crystal & symmetry & method & remark & result \\
\hline
Y$_5$AsTe$_4$ & I4/mmm & r2SCAN+rVV10 & - & interband ε2 (3 eV) 4.6; interband ε2 (5 eV) 8.9 \\
Rb$_2$LiMnCl$_6$ & P-3m1 & r2SCAN+U+rVV10 & - & energy of formation -1.86 eV per atom \\
Y$_3$HfRu$_4$ & P4/mmm & r2SCAN & - & nearest neighbours (Hf–Ru) 2.80 Å; nearest neighbours (Y–Ru) 2.90 Å \\
YSc$_2$Ag & Pnma & r2SCAN & - & energy of formation -0.10 eV per atom \\
Sr2Mg4InGe3 & P-4m2 & r2SCAN & - & mean Bader charge (Sr) 1.36 e; mean Bader charge (Mg) 1.47 e; mean Bader charge (In) -1.28 e; mean Bader charge (Ge) -2.44 e \\
KCu$_2$CrCl$_8$ & P-1 & r2SCAN+U+rVV10 & - & energy above hull 36 meV/atom; density 2.89 g/cm³ \\
Sc$_2$Fe$_3$Rh & P6$_3$/mmc & r2SCAN & - & unscreened plasma energy of free electrons 2.78 eV; least unscreened plasma energy over polarisations 2.66 eV; lowest plasmon 9.46 eV; plasmonic quality −ε1/ε2 at 633 nm 0.28; sunlight absorbed by an opaque piece 40 %; daylight through a 10 nm film 26 % \\
Hf$_2$Mn$_{12}$P$_7$ & P-6 & r2SCAN & - & volume 12.8 Å³ per atom \\
La$_3$MgIr & P-1 & r2SCAN & - & states at the Fermi level 0.87 per eV per atom \\
Mg$_4$Au$_5$Al & P4/mmm & r2SCAN & metallic, and in good metals electrons carry most of the heat & bulk over shear modulus 3.01; longitudinal sound speed 3.66 km/s; transverse sound speed 1.76 km/s; mean sound speed 1.97 km/s; Debye temperature 228 K; minimum lattice thermal conductivity 0.60 W/(m K) \\
Li$_2$PbGeS$_4$ & I-42m & r2SCAN & - & electrons per atom (filled shells, Pb 6s) 1.9; band centre from the valence band top (filled shells, Pb 6s) -6.83 eV; electrons per atom (filled shells, Pb 6p) 1.4; electrons per atom (filled shells, Ge 4s) 1.2; band centre from the valence band top (filled shells, Ge 4s) -9.77 eV; electrons per atom (filled shells, Ge 4p) 2.2 \\
Zr$_3$Ni$_6$Ge$_5$ & Pmmn & r2SCAN & - & energy of formation -0.64 eV per atom \\
Y3Ag4Sn2Si2 & Immm & r2SCAN & - & field gradient Vzz (Ag) -4.57 ×10²¹ V/m²; field gradient's asymmetry (Ag) 0.08; field gradient Vzz (Sn) 11.0 ×10²¹ V/m²; field gradient's asymmetry (Sn) 0.70; field gradient Vzz (Si) 1.83 ×10²¹ V/m²; field gradient's asymmetry (Si) 0.08 \\
BaMnO$_2$At & Cmcm & r2SCAN+U+rVV10 & - & hole mass (along a) 0.59 m_e; hole mass (along c) 0.77 m_e; hole mass (along b) 12 m_e \\
In2TeO6 & P321 & r2SCAN & - & bulk modulus 165 GPa \\
TmPtSi & Pnma & r2SCAN & - & states at Fermi level with spin-orbit coupling 0.38 per eV per atom \\